Crystal & Space group & Case & Theory & Remark & CBM effective mass [m0] \\
\hline
Ba4Ca2SnGeTe8 & C2/m, No. 12 & [001]–[010] shear strain: +4.5% & LDA & doubtful & 0.27 \\
3R-CuInO2 & - & [1-100]–[11-20] shear strain: +3% & HLE16 & - & 0.41 \\
C14H8S2 & P21/c & - & mBEEF & - & 2.28 \\
SeO2 & P212121 & - & SCAN & doubtful & 1.27 \\
K2LiGaF6 & Fm-3m, No. 225 & P = 10 GPa & PBEsol+D3(BJ) & - & 0.69 \\
AlGaS2Se & Cmc2_1, No. 36 & -0.8% isotropic strain within the (010) plane & r2SCAN+D3(BJ) & doubtful & 0.50 \\
InGaTeS5 & P1, No. 1 & - & MS1 & - & 0.93 \\
K2HgSnS4 & C2, No. 5 & - & HSE06 & doubtful: it relaxed to a cell whose proportions differ from the given one's by over 8% & 0.35 \\